Computed values

When an O atom (neighbours Ga at 1.90 Å (which has 5 O), In at 2.10 Å (6 O), Zn at 2.11 Å (4 O), Zn at 2.20 Å (4 O); 2.79 Å from the defect) at an O vacancy (charge 0; the missing O was bonded to 1 Ga and 3 Zn; nearest metals Zn at 1.5 Å, Ga at 1.6 Å, Zn at 2.2 Å, Zn at 2.6 Å and Zn at 2.8 Å) in In-Ga-Zn oxide (amorphous, 1:1:4 metal atomic ratio) (broadening of 1 eV, energy axis shifted so the ZnO peak matches experiment) is calculated with LAK with a full core hole on r²SCAN geometries (remark: such values missed their lab check; a learned potential made the glass; includes a lasting rearrangement of the glass), the onset of the O K-edge absorption (where the cross-section reaches 0.25 Mb) is 531.97 eV, the centroid of the O K-edge absorption (over 528 to 548 eV) is 538.72 eV, the peak energy of the O K-edge absorption (1st of 4 peaks) is 533.4 eV, the peak energy of the O K-edge absorption (2nd of 4 peaks) is 536.5 eV, the peak energy of the O K-edge absorption (3rd of 4 peaks) is 540.5 eV and the peak energy of the O K-edge absorption (4th of 4 peaks) is 545.7 eV.

When wurtzite AlN with Ca on 8.33% of the cation sites and Ta on 4.17% of the cation sites (stress-free, one quasi-random Al42Ca4Ta2N48 cell, uniform polarization reversal through the layered hexagonal structure) is calculated with PBEsol (remark: the same calculation in r2SCAN+rVV10 missed its lab check; real films switch at far lower fields), the intrinsic coercive field from the path's steepest slope (forward) is 20.7 MV/cm and the intrinsic coercive field from the path's steepest slope (backward) is 21.0 MV/cm.

We ran r²SCAN+rVV10 on AlEt3 adsorbed on bare α-Al2O3(0001) (non-dissociative adsorption, θ = 0.73 nm⁻²) (remark: at best metastable, as a reacted form is lower in r2SCAN+rVV10) and found that its net Bader charge on the adsorbate is 0.03 e and its vacuum level shift on adsorption is -0.17 eV.

We ran r²SCAN-D4//ωB97X-D3(BJ) on the reactant complex of the gas-phase ligand exchange WO2Cl2 + SiH3N(CH3)2 → WO2(N(CH3)2)Cl + SiH3Cl (singlet) (remark: not checked against measurements) and found that its enthalpy at 298 K relative to the separated reactants is -67.3 kJ/mol.